According to r²SCAN+SOC, MgY2 (#139) (+2.25% (100) biaxial strain) has a density of states within about 0.2 eV of the Fermi level of 1.358 states/eV per atom, a mean Fermi velocity of 2.197 10⁵ m/s, an energy relative to the unstrained cell of 6.072 meV/atom and a mean in-plane stress, positive in tension of 1.376 GPa.
According to DFT-PBEsol, GeIr (#14) has a lowest optical phonon at the zone centre (negative if imaginary) of 82.22 cm⁻¹.
At the SG4 level, CuSiP2 (I-42d) (-3.6% uniaxial strain along [100]) shows a volume of 17.3 Å³ per atom.
According to revTPSS, CdPd5Sb (#123) has a density of states within about 0.2 eV of the Fermi level of 0.367 states/eV per atom.
According to DD-r²SCANH, Bi2O6Sr (#162) (+3% [11-20] uniaxial strain, lateral dimensions fixed) has an onset of strong absorption (10 per μm) of 3.870 eV, a reflectance at 589 nm of 11.38 %, a refractive index at 589 nm of 2.018, an extinction coefficient at 589 nm of 0.000, a refractive index at 193 nm of 2.030 and an extinction coefficient at 193 nm of 0.451.
According to MS-PBEl, PbCoS2 (P4/nmm) has a calculated band gap of 0.00 eV.
At the DFT-PBEsol level, AgCu4NiSn2 (Pmm2) (-2% uniaxial strain along [010]) shows a density of states within about 0.2 eV of the Fermi level of 0.340 states/eV per atom, an energy relative to the unstrained cell of 2.260 meV/atom and a uniaxial stress, positive in tension of -2.656 GPa.
At the PET-OMat-S (machine-learned potential) level, IrRbS2 (#194) (remark: without LO-TO splitting) shows a top optical phonon of 329 cm⁻¹.
According to r²SCAN0, Bi2F8Fe (#12) (+1.5% (001) biaxial strain) has a net moment of 0.36 μB per atom.
At the SG4 level, CGe4Si (#156) (-1% (0001) biaxial strain) shows a volume of 17.9 Å³ per atom.
At the DFT (r2SCAN) level, Al3Ir2RhZr3 (#189) shows a volume of 17.2 Å³ per atom.
According to DFT-PBEsol, Al6BP8Sc (#156) has an energy of formation of -0.46 eV per atom.
According to DFT (r2SCAN), MnFe4Pt3Pd4 (Pmmm) (+3% shear strain between [100] and [010]) (remark: not the ground state) has a net moment of 1.61 μB per atom.
At the GLLB-SC level, B2Ca2O7Si (#113) (+2% axial strain in the [100] direction) shows a calculated smallest direct gap of 9.818 eV.
At the PET-OMat-S (machine-learned potential) level, AgAl2CuHg4 (#166) shows an energy of formation of 0.20 eV per atom.
According to ωB97X, InKO2 (#166) (in the AgInO2 lattice) has a calculated band gap of 6.94 eV.